compound & space group & case & functional & result \\
\hline
Na2FeSnS4 & #82 & - & r2SCAN+rVV10 shifted to the HSE06 gap & refractive index at long wavelengths 2.15; electronic permittivity 4.62; refractive index at 589 nm 2.33; birefringence at long wavelengths 0.065; birefringence at 589 nm 0.055; onset of direct absorption at 1 per μm 2.56 eV \\
Sr5Co2F16 & #68 & - & r2SCAN+U & hole mass (along a) 14 m_e \\
V2Co2Zn & #127 & - & r2SCAN & states at the Fermi level per eV per atom of its element (V 3d) 0.66; states at the Fermi level per eV per atom of its element (Co 3d) 0.41; states at the Fermi level per eV per atom of its element (Zn 3d) 0.011 \\
Ag2SnTe2 & Pm & 119Sn Mössbauer spectrum & r2SCAN+rVV10 & isomer shift against CaSnO3 or SnO2 (Sn) 3.55 mm/s; quadrupole splitting (Sn) 0.61 mm/s; field gradient Vzz (Sn) -7.33 ×10²¹ V/m²; field gradient's asymmetry (Sn) 0.25 \\
La4Mg7Ge6 & #12 & - & r2SCAN & colour CIELAB (L*) 76; colour CIELAB (a*) 1; colour CIELAB (b*) -1; colour CIELAB (C*) 1 \\
SnF2 (tin(II) fluoride) & #9 & - & r2SCAN+rVV10 & hole mass (at 10° from c) 0.52 m_e; hole mass (at 10° from the normal to the bc plane) 4.2 m_e; hole mass (along b) 5.9 m_e \\
CsLu3Cu2Te6 & #12 & - & r2SCAN+rVV10 & mean Bader charge (Cs) 0.81 e; mean Bader charge (Lu) 1.78 e; mean Bader charge (Cu) 0.14 e; mean Bader charge (Te) -1.07 e \\
Mg5Pd & #65 & - & r2SCAN & colour CIELAB (L*) 91; colour CIELAB (a*) -1; colour CIELAB (b*) 0.00; colour CIELAB (C*) 1 \\